Calculated properties

compound & symmetry & case & functional & remark & surface energy σ [J m⁻²] \\
\hline
RhBi2 & P21/c & (010) surface, 13.6 Å film & r2SCAN+SOC & doubtful: it includes the strain energy of another functional's geometry & 0.73 \\
(001) orthorhombic CrRh2 surface & Cmcm & t_film = 10.5 Å & r2SCAN & - & 2.50 \\
(100) tetragonal RuZn3 surface & I4/mmm & t_film = 7.4 Å & LDA & doubtful: it includes the strain energy of another functional's geometry & 2.38 \\
YSc2Al & P4mm & (110) surface, 11.7 Å film & r2SCAN & - & 1.14 \\